Computed values

crystal; symmetry; case; theory; remark; result
RhCu2Ru3Mo2; Amm2; -; r²SCAN; -; density of states within about 0.2 eV of the Fermi energy 0.677 states/eV per atom
WNbSSe3; P3m1; (0001) biaxial strain, ε = +0.8%; GFN1-xTB (tight binding); doubtful: it relaxed to a cell whose proportions differ from the given one's by over 8%; "density of states within about 0.2 eV of the Fermi energy 0.813 states/eV per atom; strain energy Es 1.178 meV per atom; mean in-plane stress σ∥ (positive = tensile) 1.301 GPa"
BiEr2Te; R-3m; -; r²SCAN; doubtful: the cell isn't fully relaxed; "density of states within about 0.2 eV of the Fermi energy 3.073 states/eV per atom; average electron speed at the Fermi level 0.623 10⁵ m/s; spin polarization P close to the Fermi level -93.62 %; largest single-site spin moment (m_max) 2.611 μB"
BiPb2Sr; P4/mmm; -; WC; -; density of states within about 0.2 eV of the Fermi energy 0.572 states/eV per atom
AlMo3Zr2; R-3m; -; HSE06; -; density of states within about 0.2 eV of the Fermi energy 0.737 states/eV per atom
MgAg2Cu; I4/mmm; +2.4% biaxial strain in the (110) plane; LDA; -; "density of states within about 0.2 eV of the Fermi energy 0.292 states/eV per atom; average electron speed at the Fermi level 12.00 10⁵ m/s; mean in-plane stress σ∥ (positive = tensile) 4.184 GPa"
Tl3Pd2; P-3m1; -; optB88-vdW; -; density of states within about 0.2 eV of the Fermi energy 0.327 states/eV per atom
WMoCSi; Pmm2; -; r²SCAN+SOC; -; "density of states within about 0.2 eV of the Fermi energy 0.455 states/eV per atom; average electron speed at the Fermi level 3.710 10⁵ m/s"
HfVS3Se; P3m1; -; r²SCAN+rVV10+SOC; -; "density of states within about 0.2 eV of the Fermi energy 0.256 states/eV per atom; largest single-site spin moment (m_max) 1.339 μB; maximum absolute local orbital moment 0.023 μB"
Nb4N5; I4/m; +1.6% biaxial strain in the (001) plane, other dimensions held; LDA; -; density of states within about 0.2 eV of the Fermi energy 0.250 states/eV per atom
Pt3Cr2; I4/mmm; -; HSE06; doubtful: it relaxed to a cell whose proportions differ from the given one's by over 8%; "density of states within about 0.2 eV of the Fermi energy 0.569 states/eV per atom; spin polarization P close to the Fermi level 48.60 %; largest single-site spin moment (m_max) 3.496 μB"
Zn2Pt2IrNiTa2; C222; (001) biaxial strain, ε = +1.6%; HSE06; -; "density of states within about 0.2 eV of the Fermi energy 0.422 states/eV per atom; strain energy Es 8.515 meV per atom; mean in-plane stress σ∥ (positive = tensile) 6.206 GPa"
IrSe2 (iridium(IV) selenide); P42/mnm; -; optB88-vdW; -; density of states within about 0.2 eV of the Fermi energy 1.187 states/eV per atom
Pd5Al; P4/mmm; -; HSE06; -; density of states within about 0.2 eV of the Fermi energy 0.651 states/eV per atom
Fe2CaSi2; I4/mmm; ε_[100] = +1%, uniaxial; HSE12; -; "density of states within about 0.2 eV of the Fermi energy 0.300 states/eV per atom; spin polarization P close to the Fermi level -22.00 %; largest single-site spin moment (m_max) 3.208 μB"
tetragonal diplatinum silicide; -; -; r²SCAN; -; "density of states within about 0.2 eV of the Fermi energy 0.237 states/eV per atom; average electron speed at the Fermi level 11.16 10⁵ m/s"